Calculated properties

Formula  Space group  System  Functional  Remark  Mean Fermi velocity [10⁵ m/s]
FeCoPdNi  Pmmm  +3% biaxial strain parallel to (100), zero out-of-plane strain  r2SCAN meta-GGA  doubtful  4.871